DFT results

At the LDA level, Hf2ZrCN2 (space group Imm2, No. 44) (+1% biaxial strain parallel to (001)) shows a density of states within about 0.2 eV of the Fermi level of 0.264 states/eV per atom, an energy relative to the unstrained cell of 4.164 meV/atom and a mean in-plane stress, positive in tension of 5.763 GPa.